Computed values

With HSE06 on r2SCAN geometries, we obtain for an O atom (bonded to 2 In and 2 Zn; 3.73 Å from the defect) at an O vacancy holding two H (charge +2; as one H on metal and a hydroxyl; the missing O was bonded to 2 In and 1 Ga; nearest metals Ga at 1.8 Å, In at 2.4 Å, Zn at 2.9 Å, In at 3.0 Å and In at 3.7 Å) in amorphous phase of InGaZnO4 (270 K/ps quench) (remark: such values missed their lab check; a learned potential made the glass) a ¹⁷O quadrupolar coupling constant C_Q of 5.51 MHz.
Calculations on a C atom (in a molecule with no bond to the surface; bonded to 2 O and C) of intact adsorbed CF3COOH on am-SiO2 with a surface OH concentration of 4.1 per nm² (coverage 0.69 per nm²) with r2SCAN on r2SCAN+rVV10 geometries (remark: one small patch, and a learned potential made the glass; the surface is metastable, as it has a lower form) yield a ground-state QTAIM charge of C of 1.74 e, a C Bader charge (core-hole state, incl. hole charge) of 0.61 e and a Bader electrons gained by the adsorbate upon core-hole creation (overestimates the charge transfer) of 0.09.
Calculations on CH3CHCH2 on the (0001) surface of ruthenium with rev-vdW-DF2 yield a minimum adsorbate–surface C–Ru distance of 2.16 Å, a minimum adsorbate–surface H–Ru distance of 2.00 Å, a longest intra-adsorbate C-H bond length of 1.15 Å and a largest C-C bond length inside the adsorbate of 1.51 Å.
Calculations on adsorption system of HBr on hydroxylated HfO2(001) (monoclinic phase), 7.6 bridging OH nm^-2 (coverage 0.95 per nm², intact) with r2SCAN+rVV10 (remark: not checked against measurements; at best metastable, as a reacted form is lower in r2SCAN+rVV10) yield a binding energy to the surface (negative if bound) of -0.40 eV.